First-principles data

| crystal | system | method | remark | result |
|---|---|---|---|---|
| a-InGaZnO4 cooled at a rate of 270 × 10¹² K/s | Ga atom (bonded to 4 O at 1.82 to 1.86 Å), quenched, defect-free, sample ID 5 | LAK on r2SCAN geometries | such values missed their lab check; a learned potential made the glass | quadrupole coupling C_Q of ⁷¹Ga 15.3 MHz |
| a-In–Ga–Zn–O with cation ratio In:Ga:Zn = 4:2:3 | Ga atom (bonded to 4 O; 3.15 Å from the defect) at an O vacancy holding one H (charge -1; as H on metal; the missing O was bonded to 2 In and 1 Ga; nearest metals In at 1.9 Å, In at 2.1 Å, Ga at 2.9 Å, In at 3.1 Å and Ga at 3.2 Å) | LAK on r2SCAN geometries | such values missed their lab check; a learned potential made the glass; it may ionize in a larger cell; metals trap two of the electrons, and in HSE06 such forms are almost never as stable as charge +1; includes a lasting rearrangement of the glass; the sign means little, as η is near 1 | quadrupole coupling C_Q of ⁷¹Ga -16.6 MHz |
| amorphous oxide of Ga and Zn in the atomic ratio 5:1 | Ga atom (bonded to 4 O at 1.77 to 1.88 Å) (the lower in coupling of 2 such), quenched, defect-free, sample ID 2 | r2SCAN with semicore states | such values missed their lab check; a learned potential made the glass; the sign means little, as η is near 1 | quadrupole coupling C_Q of ⁷¹Ga -26.1 MHz |
| amorphous In-Ga oxide (In:Ga = 1:2) | Ga atom (bonded to 4 O at 1.82 to 1.89 Å), defect-free, quenched sample 1 | DFT (r2SCAN) | such values missed their lab check; a learned potential made the glass; the sign means little, as η is near 1 | quadrupole coupling C_Q of ⁷¹Ga -17.1 MHz; field-gradient asymmetry η 0.97 |